* a-In-Ga-O (cation ratio In:Ga = 1:2), In atom (bonded to 4 O; to 5 O without the defect; 2.68 Å from the defect) at interstitial H (charge -1; as H on metal; nearest metals Ga at 1.8 Å, In at 2.0 Å, In at 2.7 Å, Ga at 3.2 Å and In at 3.4 Å): LAK on r2SCAN geometries (remark: such values missed their lab check, which had only other elements; a learned potential made the glass; usually not the lowest form at this charge) ¹¹⁵In nuclear quadrupole coupling constant (C_Q) 386 MHz